Simulation summary

| crystal | case | method | remark | result |
|---|---|---|---|---|
| the gas-phase dissociative ionization e⁻ + IrMeF → IrF + CH3⁺ + 2 e⁻ | - | ωB97M-V//ωB97X-D3(BJ) | not checked against measurements; includes a large, rough spin-orbit shift; a ground state's spin is unsure | thermochemical threshold energy at 0 K 12.48 eV |
| amorphous Al$_{2}$O$_{3}$ with 7.2×10¹⁴ OH/cm² | Mo(CO)6 adsorbed on a full inhibitor layer of methanethiol (bound by MeSH + OH* → CH3S* + H2O; 4.5 per nm²), less one molecule per cell,, 1.11 nm² cell | r2SCAN+rVV10 | not checked against measurements; includes a rearrangement of the surface; one patch of a glass that a learned potential made; the slab has a lower form | molecular adsorption energy (negative if bound) -0.71 eV |
| (001)-(2×1) surface of Ge with a Si surface layer one atom thick, clean away from the reaction site | reaction Cl* + H* → HCl(g) (recombinative desorption) at the two atoms of one dimer (Si-Cl and Si-H), 2.56 nm² cell | RPBE//r2SCAN+rVV10 | r2SCAN+rVV10 missed its lab check on barriers; no saddle was found | activation barrier 2.32 eV |
| polar orthorhombic (Pca21) HfO2 with Ce on 6.25% of the cation sites | (111) film at +2% biaxial strain, one quasi-random Hf30Ce2O64 cell | LDA | not checked against measurements | mean static permittivity (at fixed strain) 24.5; static permittivity normal to the film (at fixed strain) 23.0; mean optical permittivity 5.33; static permittivity along the long axis a (at fixed strain) 21.3; static permittivity along b (at fixed strain) 27.1; static permittivity along the polar axis c (at fixed strain) 25.1 |